First-principles data

Ni(acac)2 adsorbed on Ni/Si-terminated NiSi(111) precovered with 2.6 H per nm², 1.54 nm² cell, acac: acetylacetonate
functional: rev-vdW-DF2
shortest bond from adsorbate Ni to surface Ni: 2.46 Å